Calculated properties

When LiCoC4O4 [P-43m, cubic] is calculated with r2SCAN+rVV10, the shear modulus is 3 GPa and the Young's modulus E is 8 GPa. We ran DFT-r2SCAN on Pd7Te [Fm-3m] and found that its shear modulus is 26 GPa and its Young's modulus E is 73 GPa. When Ca9Nb2O9 [I4/mmm, tetragonal] is calculated with DFT-r2SCAN, the shear modulus is 76 GPa and the Young's modulus E is 189 GPa. When V3Ni9Cu2 [Cmmm, orthorhombic] is calculated with DFT-r2SCAN, the shear modulus is 100 GPa and the Young's modulus E is 260 GPa.